Computed values

We ran r²SCAN+rVV10 on LiMn3S4F2 in P-3m1 and found that its mean atoms-in-molecules (AIM) charge on Li is 0.89 e, its mean atoms-in-molecules (AIM) charge on Mn is 1.44 e, its mean atoms-in-molecules (AIM) charge on S is -0.90 e and its mean atoms-in-molecules (AIM) charge on F is -0.82 e.

We ran r²SCAN on Sr<sub>2</sub>IrPt<sub>3</sub>Ga<sub>4</sub> in P-4m2, no. 115 and found that its mean atoms-in-molecules (AIM) charge on Sr is 1.43 e, its mean atoms-in-molecules (AIM) charge on Ir is -0.95 e, its mean atoms-in-molecules (AIM) charge on Pt is -1.29 e and its mean atoms-in-molecules (AIM) charge on Ga is 0.49 e.

When C<sub>10</sub>H<sub>10</sub>FNO<sub>3</sub>S in P-1, no. 2 is calculated with r²SCAN+rVV10, the mean atoms-in-molecules (AIM) charge on C is 0.31 e, the mean atoms-in-molecules (AIM) charge on H is 0.14 e, the mean atoms-in-molecules (AIM) charge on O is -1.24 e, the mean atoms-in-molecules (AIM) charge on N is -1.35 e, the mean atoms-in-molecules (AIM) charge on S is 1.29 e and the mean atoms-in-molecules (AIM) charge on F is -0.69 e.

When GeTa3S6 in P63/mcm is calculated with r²SCAN, the mean atoms-in-molecules (AIM) charge on Ge is 0.97 e, the mean atoms-in-molecules (AIM) charge on Ta is 1.70 e and the mean atoms-in-molecules (AIM) charge on S is -1.01 e.

When SrGe5 in Imma is calculated with r²SCAN, the mean atoms-in-molecules (AIM) charge on Sr is 1.42 e and the mean atoms-in-molecules (AIM) charge on Ge is -0.28 e.

We ran r²SCAN on Nb2OsPtSn2 in I-42d and found that its mean atoms-in-molecules (AIM) charge on Nb is 1.34 e, its mean atoms-in-molecules (AIM) charge on Os is -1.60 e, its mean atoms-in-molecules (AIM) charge on Pt is -1.76 e and its mean atoms-in-molecules (AIM) charge on Sn is 0.33 e.

We ran r²SCAN+U on CuSeO4 in P-1 and found that its mean atoms-in-molecules (AIM) charge on Cu is 1.31 e, its mean atoms-in-molecules (AIM) charge on Se is 2.99 e and its mean atoms-in-molecules (AIM) charge on O is -1.07 e.

When Hg<sub>2</sub>As<sub>3</sub>Br in C2/c, no. 15 is calculated with r²SCAN+rVV10, the mean atoms-in-molecules (AIM) charge on Hg is 0.27 e, the mean atoms-in-molecules (AIM) charge on As is 0.02 e and the mean atoms-in-molecules (AIM) charge on Br is -0.59 e.

When Ba8AsP3Br4 in R-3m is calculated with r²SCAN+rVV10, the mean atoms-in-molecules (AIM) charge on Ba is 1.37 e, the mean atoms-in-molecules (AIM) charge on As is -1.86 e, the mean atoms-in-molecules (AIM) charge on P is -1.90 e and the mean atoms-in-molecules (AIM) charge on Br is -0.85 e.

When C16H24Mn2N2O10 in P-1 is calculated with r²SCAN+rVV10, the mean atoms-in-molecules (AIM) charge on N is -1.30 e, the mean atoms-in-molecules (AIM) charge on H is 0.06 e, the mean atoms-in-molecules (AIM) charge on Mn is 1.53 e, the mean atoms-in-molecules (AIM) charge on C is 0.68 e and the mean atoms-in-molecules (AIM) charge on O is -1.29 e.

When Co<sub>4</sub>Ni<sub>4</sub>Ir in I4/mmm, no. 139 is calculated with r²SCAN, the mean atoms-in-molecules (AIM) charge on Co is 0.17 e, the mean atoms-in-molecules (AIM) charge on Ni is 0.00 e and the mean atoms-in-molecules (AIM) charge on Ir is -0.66 e.

We ran r²SCAN on HfTiRuIr in F-43m and found that its mean atoms-in-molecules (AIM) charge on Hf is 1.67 e, its mean atoms-in-molecules (AIM) charge on Ti is 1.50 e, its mean atoms-in-molecules (AIM) charge on Ru is -1.17 e and its mean atoms-in-molecules (AIM) charge on Ir is -1.99 e.